- (110)-oriented Heusler AlVFe2 surface, terminated by AlVFe2 over AlVFe2: r2SCAN mean of the two principal surface stresses (tension positive) 2.7 N/m
- (001)-oriented tetragonal Cu2AgSbTe4 surface (I-42m), terminated by half a layer of Cu over 2 Te: r²SCAN+rVV10 mean of the two principal surface stresses (tension positive) 0.1 N/m
- orthorhombic barium monosilicide (BaSi) (Cmcm), (001) surface plane, terminated by BaSi over BaSi: r2SCAN mean of the two principal surface stresses (tension positive) 0.9 N/m
- (130)-oriented orthorhombic AuLaBaTe3 surface (Cmcm), terminated by Au over BaTe: r²SCAN+rVV10 mean of the two principal surface stresses (tension positive) 0.5 N/m
- (110)-oriented tetragonal InPt2U2 surface (P4/mbm), terminated by half a layer of In over U: r2SCAN mean of the two principal surface stresses (tension positive) 0.8 N/m
- (1-10)-oriented triclinic Ag3SbF12 surface (P-1), terminated by F over F and F: r2SCAN mean of the two principal surface stresses (tension positive) 0.6 N/m
- (10-1)-oriented low-temperature monoclinic barium bismuthate surface (P21/c), terminated by half a layer of O over O: r2SCAN mean of the two principal surface stresses (tension positive) 0.2 N/m
- (10-14)-oriented rhombohedral GdTlTe2 surface (R-3m), terminated by Te over TlGd: r²SCAN+rVV10 mean of the two principal surface stresses (tension positive) 0.3 N/m
- (102)-oriented tetragonal BeZn3Te4 surface (I-42m), terminated by Te over Zn3BeTe2: r²SCAN+rVV10 mean of the two principal surface stresses (tension positive) 0.3 N/m
- (111)-oriented orthorhombic WTiO4 surface (Cmmm), terminated by 2 O over TiW: r²SCAN+U mean of the two principal surface stresses (tension positive) 0.8 N/m
- (110)-oriented orthorhombic Ga2PdY surface (Cmcm), terminated by Y over Pd: r2SCAN mean of the two principal surface stresses (tension positive) 1.2 N/m
- BaPtGa2 (Cmcm), (100) surface, ending in BaPtGa2 over BaPtGa2: r2SCAN mean of the two principal surface stresses (tension positive) 0.6 N/m
- (10-11)-oriented trigonal CaBa2Te3 surface (P-3m1), terminated by half a layer of Ca over Te: r²SCAN+rVV10 mean of the two principal surface stresses (tension positive) -0.2 N/m
- BaAg2GeS4 (I-42m), (001) surface, ending in half a plane of Ag over 2 S: r2SCAN mean of the two principal surface stresses (tension positive) 0.7 N/m
- (100)-oriented orthorhombic GaY3S surface (Cmcm), terminated by GaY3S over GaY3S: r²SCAN+rVV10 mean of the two principal surface stresses (tension positive) 0.8 N/m
- (001)-oriented orthorhombic RhMnSi surface (Pnma), terminated by Mn over Si: r2SCAN mean of the two principal surface stresses (tension positive) 0.3 N/m
- (100)-oriented orthorhombic VBaO3Cl surface (Pnma), terminated by Ba over O: r2SCAN mean of the two principal surface stresses (tension positive) -0.3 N/m
- (110)-oriented cubic RuCaBa2O6 surface (Fm-3m), terminated by 2 O over Ba2CaRuO2: r2SCAN mean of the two principal surface stresses (tension positive) 0.1 N/m
- Sr3Se2S (Immm), (001) surface, ending in half a plane of SrS over Sr: r²SCAN+rVV10 mean of the two principal surface stresses (tension positive) 0.4 N/m
- (100)-oriented monoclinic CaScO5As surface (C2/c), terminated by O over O and CaScOAs: r2SCAN mean of the two principal surface stresses (tension positive) 1.9 N/m
- (11-1)-oriented monoclinic TaMnO4 surface (P2/c), terminated by O over O, O and MnTa: r²SCAN+U mean of the two principal surface stresses (tension positive) 3.2 N/m
- (001)-oriented orthorhombic GaTb surface (Cmcm), terminated by GaTb over GaTb: r2SCAN mean of the two principal surface stresses (tension positive) 0.9 N/m
- (010)-oriented orthorhombic In3Y7N2 surface (Cmmm), terminated by Y over In: r2SCAN mean of the two principal surface stresses (tension positive) 0.4 N/m
- (010)-oriented triclinic Ho2CuS2O14Te2 surface (P-1), terminated by O over O and Te: r2SCAN (remark: 4f levels left out) mean of the two principal surface stresses (tension positive) 0.1 N/m
- triclinic barium oxalate (BaC2O4) (P-1), (100) surface plane, terminated by Ba over 2 O: r2SCAN mean of the two principal surface stresses (tension positive) 0.3 N/m
- ScNi2Ga (Fm-3m), (111) surface, ending in half a plane of Sc over Ni: r2SCAN mean of the two principal surface stresses (tension positive) 4.7 N/m
- (102)-oriented tetragonal Ta2NdRbO7 surface (P4/mmm), terminated by half a layer of O over O and O: r2SCAN (remark: 4f levels left out) mean of the two principal surface stresses (tension positive) 1.7 N/m
- (001)-oriented tetragonal HfBa2S4 surface (I4/mmm), terminated by S over Ba: r²SCAN+rVV10 mean of the two principal surface stresses (tension positive) 0.6 N/m
- (10-11)-oriented rhombohedral Hf2CN surface (R-3m), terminated by half a layer of N over Hf: r2SCAN mean of the two principal surface stresses (tension positive) -0.2 N/m
- LaNi3 (R-3m), (0001) surface, ending in half a plane of Ni over La: r2SCAN mean of the two principal surface stresses (tension positive) 3.2 N/m
- Hf6InN (R-3), (10-11) surface, ending in half a plane of In over Hf: r2SCAN mean of the two principal surface stresses (tension positive) 1.5 N/m
- Heusler ScPd2Sn (Fm-3m), (111) surface, ending in half a plane of Sn over Pd: r2SCAN mean of the two principal surface stresses (tension positive) 1.5 N/m